- ordered Mg₀.₂₅Cd₀.₇₅Sb₂ [C222], temperature: 300, bands: hse06, doping: 19: Boltzmann transport with scattering in proportion to the density of states (r2SCAN's bands fitted to HSE06's, with spin-orbit coupling) Seebeck coefficient α at room temperature for 10¹⁹ cm⁻³ electron doping with relaxation time τ ∝ 1/DOS -72 μV K⁻¹, Seebeck coefficient at room temperature and a hole concentration of 10¹⁹ cm⁻³ (scattering rate proportional to the DOS) 103 μV K⁻¹